Simulation summary

otherwise H-covered Si(110), band of the rock of SiH2 bonded to Cl and Ge (one mode per cell) at the reacting site after the step SiH2Cl2(g) → SiH2Cl* + Cl* (at two bonded surface atoms (bare Ge and bare Ge)), 1.3 nm² cell / DFT-PBEsol (remark: not checked against measurements; the product may have lower forms; rough, from few k-points) / infrared intensity per cell, sum of the two in-plane polarizations: 0.4 km/mol
Q³ α-cristobalite SiO₂(101) surface (4.9 SiOH nm⁻²), band of the Si-O stretch of O bonded to Hf and Si (one mode per cell) at the reacting site after the step O-H* + Hf(OMe)4 → O-Hf(OMe)3* + MeOH, lateral cell size 1.6 nm² / r²SCAN+rVV10 (remark: not checked against measurements; the product may have lower forms) / IR band intensity per simulation cell (electric field along the surface normal): 510 km/mol
(0001)-oriented β-Si₃N₄ with 6.0 NH₂ and 6.0 NH surface species per nm², band of the twist of NH2 bonded to two Si (mixed with the Mo-N stretch of N bonded to Mo and Si; Si-N stretch of N bonded to Mo and Si; the lower in wavenumber of 2 such; one mode per cell) at the reacting site after the step N-MoF5* + N2H4 → N-MoF4(NHNH2)* + HF (earlier: MoF6 binds at N-H and loses F as HF; one surface proton had also moved), lateral cell size 1.5 nm² / DFT-PBEsol (remark: not checked against measurements; the product may have lower forms) / IR band intensity per simulation cell (electric field along the surface normal): 180 km/mol
hydroxylated (-111) surface of monoclinic HfO₂ with 2.3 terminal OH/nm² and 2.3 bridging OH/nm², band of the torsion of OH bonded to Hf (mixed with the Hf-O stretch of OH bonded to Hf; one mode per cell) at the reacting site before the step OH* + CF3COOH → O2CCF3* + H2O, lateral cell size 1.3 nm² / r²SCAN+rVV10 (remark: not checked against measurements) / IR band intensity per simulation cell (electric field along the surface normal): 61 km/mol
Ge(100)-(2×1) with coadsorbed OH and H (one pair per dimer, all OH along one edge of the dimer row), band of the C-C stretch of CH3 bonded to C (mixed with the N-C stretch of CH3 bonded to N; rock of CH3 bonded to C; the lower in wavenumber of 2 such; one mode per cell) at the reacting site after the step O-H* + Hf(NEtMe)4 → O-Hf(NEtMe)3* + HNEtMe, lateral cell size 1.3 nm² / DFT-PBEsol (remark: not checked against measurements; the product may have lower forms) / IR band intensity per simulation cell (electric field along the surface normal): 7.8 km/mol
adsorbate-free (0001) surface of the α polymorph of Al₂O₃, band of the symmetric Si-C stretch of CH3 bonded to Si (mixed with the motion of the slab's own bonds; one mode per cell) at the reacting site after the step SiMe3(NMe2) → SiMe3* + NMe2*, lateral cell size 1.4 nm² / DFT-PBEsol (remark: not checked against measurements; the product may have lower forms; rough, from few k-points) / infrared intensity per cell, sum of the two in-plane polarizations: 27 km/mol